a-InGaZnO$_{4}$ model prepared by cooling at 270 K/ps, Zn atom (neighbours O at 1.95, 1.96 and 2.07 Å; nearest metal Ga at 2.96 Å; 2.04 Å from the defect) with the most spin in its sphere at an O vacancy (charge +1; the missing O was bonded to 1 In and 2 Zn; nearest metals Zn at 1.9 Å, Zn at 2.0 Å, In at 2.7 Å, Ga at 3.6 Å and Zn at 3.6 Å) | r2SCAN meta-GGA (remark: a learned potential made the glass; this form is never the stable one in HSE06) | site-projected s spin magnetisation (PAW sphere) 0.063 electrons | p-orbital spin population in the atom's PAW sphere 0.045 electrons | d component of the site-projected spin magnetisation (PAW sphere) 0.002 electrons
gas-phase oxidative addition Ru(PhEt) + SiH2Cl2 → Ru(SiH2Cl)(PhEt)Cl, PhEt: ethylbenzene | r2SCAN-D4//ωB97X-D3(BJ) (ωB97X-V for some structures) (remark: the same calculation in ωB97M-V missed its lab check on transition metals' reaction enthalpies) | ΔH$_{r}$(T = 298 K) -230.0 kJ/mol
near-interface Ge dangling bond with three Ge–Si back bonds in the SiO$_{2}$/unstrained Si$_{0.75}$Ge$_{0.25}$(001) system, 0.5 Å into the Si0.75Ge0.25 from interface 2, total charge +1, reaction: Ge-H + H in a bond of the channel → bare Ge + H2 | HSE06 hybrid DFT (remark: one path at one site in one model; this method missed its lab check) | saddle-point energy referenced to the lone neutral dangling bond, a free H$_{2}$ molecule and a hole at the Si$_{0.75}$Ge$_{0.25}$ VBM 1.00 eV | E$_{final}$ − [E(isolated DB⁰) + E(H$_{2}$, gas) + E(h⁺ at Si$_{0.75}$Ge$_{0.25}$ VBM)] 0.21 eV
non-crystalline In–Ga–Zn oxide with [In]:[Ga]:[Zn] = 2:1:1, In atom (bonded to 5 O; 3.80 Å from the defect) at interstitial H (charge +1; as a hydroxyl; nearest metals In at 2.6 Å, In at 2.8 Å, Ga at 2.8 Å, In at 2.9 Å and Ga at 3.1 Å) | HSE06 on r2SCAN geometries (remark: such values missed their lab check, which had only other elements; a learned potential made the glass) | quadrupole coupling constant C_Q of ¹¹⁵In 297 MHz
an isolated pair of neutral P and Se atoms, lowest electronic state found, relative to the separate atoms | scalar-relativistic CCSD(T) (remark: not checked against measurements) | pair potential V(r) at r = 1.6 Å 1.764 eV | pair potential V(r) at r = 1.8 Å -2.432 eV | pair potential V(r) at r = 2 Å -3.539 eV
gaseous InMe(OSiH3), name: methyl(siloxo)indium | ωB97X-D3(BJ) | vibrational zero-point energy 1.739 eV
α-cristobalite SiO$_{2}$(101) slab terminated by 4.9 single Si–OH groups per nm² of surface, etch step (*O)3Si(NH2) + HF(g) → (*O)2SiF(NH2) + *OH (HF breaking the Si-O back bond), 1.63 nm² cell | HSE06-D3(BJ)//r2SCAN+rVV10 | theoretical thin-slab energy gap before the reaction step, taking surface states into account 6.97 eV | position of the slab's highest filled level prior to reaction, with the vacuum level set to zero -8.25 eV | energy of the lowest unoccupied state of the initial slab, referenced to vacuum -1.28 eV | theoretical electronic band gap of the thin slab in the transition structure, with surface states included 6.71 eV | theoretical gap between the highest occupied and lowest unoccupied levels of the thin slab with adsorbed products, including surface states 7.16 eV
yttrium monosilicide (Cmcm), Si_Y-V_Y pair | r2SCAN + transition-state theory with r2SCAN vibrations (remark: this method missed its lab check on diffusion in compounds; a lower path may exist) | lg D of the migrating defect in the [100] direction (a axis), D in cm² s⁻¹, 300 °C -16.1
zinc-blende ZnSe, Ta on the Zn site | HSE06 hybrid DFT (remark: a further charge may be stable) | max. stable charge state q 3 e | lowest stable defect charge state 0.00 e
amorphous In-Ga-Zn oxide (In:Ga:Zn = 5:1:6), O atom (bonded to 2 In and 1 Zn; to 2 In and 2 Zn without the defect; 2.22 Å from the defect) at an O vacancy (charge +2; the missing O was bonded to 4 In; nearest metals In at 1.8 Å, In at 2.2 Å, In at 2.2 Å, In at 2.8 Å and In at 3.6 Å) | r2SCAN meta-GGA (remark: not checked against measurements; a learned potential made the glass; includes a lasting rearrangement of the glass; without the cell's charged background, about 0.2 eV higher per unit of positive charge; with the core hole its sign may differ) | O 1s binding energy shift without final-state effects, relative to the O average in the defect-free film 0.03 eV | O 1s binding energy shift in the initial-state approximation, relative to the same atom without the defect -0.07 eV
gallium- and scandium-doped Pca2_1 Hf$_{0.5}$Zr$_{0.5}$O$_{2}$ with the two dopants on 3.12% and 3.12% of the cation sites respectively and 1.56% of the O sites vacant for charge compensation, stress-free, one quasi-random Hf15Zr15GaScO63 cell, uniform polarization reversal through the tetragonal structure | DFT-LDA (remark: not checked against measurements) | energy barrier to polarisation reversal, ΔE$_{b}$ 50.2 meV per formula unit | energy of the switched state relative to the initial state, with the dopant sites unchanged 32.1 meV per formula unit | switched charge density along c divided by two (P$_{s}$) 50.9 μC/cm2
SiHOCH(CH2N(CH3)2)(CH3) adsorbed on Ni/Si-terminated NiSi(010) (axes b < a < c) | rev-vdW-DF2 | r(Si–H) within the adsorbate 1.50 Å
MFM capacitor at 0 V (ferroelectric: tetragonal P4mm BaTiO$_{3}$ (001), both electrodes: V (001)), 17 cation planes thick, ending in BaO, bcc V strained to fit the film, abrupt single-domain model, polarity named as it started, at the interface that the polarization points toward | r2SCAN+rVV10 (remark: not checked against measurements; the electrode is strained by up to 5.9%; the film lost most of its polarization as it relaxed) | areal density of contacts between oxygen in the film and vanadium in the electrode 6.4 per nm² | shortest O(film)–V(electrode) distance 1.81 Å | mean contact distance between the film's oxygen and the electrode's vanadium atoms 1.81 Å | areal density of contacts between barium in the film and vanadium in the electrode 31.8 per nm² | shortest Ba(film)–V(electrode) distance 2.88 Å | mean contact distance between the film's barium and the electrode's vanadium atoms 3.49 Å
amorphous Si$_{3}$N$_{4}$ surface with 4.3 NH$_{2}$ nm⁻² and 4.3 NH nm⁻², reaction Ru(tmm)(CO)3 → Ru(tmm)(CO)2* + CO (Ru(tmm)(CO)3 = tricarbonyl(trimethylenemethane)ruthenium) at a full inhibitor layer of butyltrihydroxysilane (bound by Si(nBu)(OH)3 + NH2* → SiC4H11O3* + NH3; 3.4 per nm²), 1.16 nm² cell | HSE06-D3(BJ)//r2SCAN+rVV10 (remark: not checked against measurements; from a constrained structure, not a true saddle; its edge-sharing tetrahedra may be unusually reactive; one patch of a glass that a learned potential made; the slab has a lower form) | transition-state energy relative to the separated reactants 3.99 eV | ΔE‡ (from the adsorbed state) 4.52 eV | ΔE‡ shift of the TS level by the inhibitor (inhibited − uninhibited, best site on each) 3.14 eV
H interstitial in 1:4:1 (In:Ga:Zn) amorphous In-Ga-Zn oxide, 174-atom sample no. 2 | HSE06 (relaxed in HSE06) + transition-state theory with r2SCAN prefactors (remark: a learned potential made the glass; the activation energy is too high, to judge by measurements) | log10 D (cm²/s) at 100 °C, q = +1 -19.8 | log10 D (cm²/s) at 200 °C, q = +1 -16.0 | log10 D (cm²/s) at 300 °C, q = +1 -13.5 | log10 D (cm²/s) at 400 °C, q = +1 -11.8
oxidative addition reaction Ru(C$_{6}$H$_{6}$) + CH$_{3}$OH → RuH(C$_{6}$H$_{6}$)(CH$_{3}$O) in the gas phase | ωB97X-D3(BJ) (ωB97X-V for some structures) | triplet-path activation entropy from the free reactants (298 K, 1 bar) -137.7 J/(mol K) | vibrational zero-point energy of the triplet transition state relative to that of the isolated reactants -9.3 kJ/mol
monoclinic (P21/c) Hf0.5Zr0.5O2 with Ca on 3.12% of the cation sites and compensating vacancies on 1.56% of the O sites, clamped to the polar phase's (001) plane at +1% biaxial strain, in its own lowest orientation, one quasi-random Zr16Hf15CaO63 cell | HSE06 on r2SCAN+rVV10 geometries (remark: not checked against measurements) | energy difference from the polar Pca2_1 film, E − E$_{film}$(Pca2_1) -53.1 meV per formula unit
layer-ordered wurtzite GaN with Sc on 33.3% of cation sites, filling one basal plane after the next adjacent one, stress-free, Ga32Sc16N48 cell, lowest unconstrained path found for polarization reversal in 48 formula units | HSE06 on r2SCAN+rVV10 geometries | theoretical bandgap (at the transition state) 3.3 eV
bare Cu(111) surface relative to amorphous SiO$_{2}$ with 4.1 OH nm⁻², initial uptake of isopropoxodimethylaluminium after the inhibitor bis(dimethylamino)dimethylsilane (100 Pa; a full layer wherever it stays), precursor at 10 Pa | transition-state theory on optB88-vdW//r2SCAN+rVV10 (no better than guessing on published processes) (remark: r2SCAN+rVV10 missed its lab check on sticking probabilities; first steps on ideal surfaces, not a film's selectivity; one patch of a glass that a learned potential made; the reference surface relaxed to a lower form; the slab has a lower form; this approach missed its lab check on selectivity; uptake on Cu(111) may be too high; uptake on SiO2 is rough) | log10(R_Cu(111)/R_SiO$_{2}$) for uptake at 150 °C 0.0 | log10(R_Cu(111)/R_SiO$_{2}$) for uptake at 250 °C 0.1
gaseous In(SH)3, name: tris(sulfanyl)indium | ωB97M-V//ωB97X-D3(BJ) | S 3p AO contribution to the ionized MO (vertical ionization) 98 % | RMS radius of the vertically ionized orbital 1.9 Å
bare (0001) face of ruthenium, reaction HfCl4 → HfCl3* + Cl* at a full inhibitor layer of diethyl disulfide (bound by Et2S2 → 2 C2H5S*; 2.5 per nm²), 1.57 nm² cell, gas at 10 Pa | transition-state theory on optB88-vdW//r2SCAN+rVV10 (remark: not checked against measurements; the inhibitors move aside, over an unknown barrier; the product can fall back, so it assumes a further step that takes 1 s; the top may be a constrained point on the way into the layer; with estimated vibrations) | log10 of the net rate per site in s⁻¹ at 150 °C, ignoring competing reactions -1.9 | log10 of the net rate per site in s⁻¹ at 250 °C, ignoring competing reactions -3.3 | log10 of the net rate per site in s⁻¹ at 350 °C, ignoring competing reactions -4.9
amorphous Ta2O5 with 4.7 OH per nm², reaction O-H* + MoCl5 → O-MoCl4* + HCl at a full inhibitor layer of aniline (bound by aniline + OH* → C6H6N* + H2O; 3.9 per nm²), less one molecule per cell,, 1.27 nm² cell | r2SCAN+rVV10 (remark: not checked against measurements; one patch of a glass that a learned potential made; the slab has a lower form) | transition-state energy relative to the separated reactants -0.34 eV | ΔE‡ shift of the TS level by the inhibitor (inhibited − uninhibited, best site on each) 1.80 eV | final-state energy with products adsorbed, relative to reactants at infinite separation -0.84 eV | reaction energy from the separated reactants to the separated products -0.49 eV
hydroxylated α-Al2O3(0001), with 15.3 bridging OH per nm², band of the wag of SiH2 bonded to Cl and O (mixed with the scissor of SiH2 bonded to Cl and O; bend of OH bonded to two Al; one mode per cell) at the reacting site after the step O-H* + SiH2Cl2 → O-SiH2Cl* + HCl, 1.4 nm² cell | DFT (PBEsol) (remark: such values missed their lab check in r2SCAN+rVV10; the product may have lower forms) | vibrational frequency in the harmonic approximation 877 cm^-1
interstitial Co in amorphous SiOCN containing 11% H, charge -1, Fermi level at mid-gap, mean over cells' lowest sites | r2SCAN+rVV10 on r2SCAN geometries (remark: not checked against measurements; the glass is a bond-switching model) | formation energy in the Co-rich limit (bulk Co reference) 2.79 eV | solution energy relative to an isolated Co atom -2.10 eV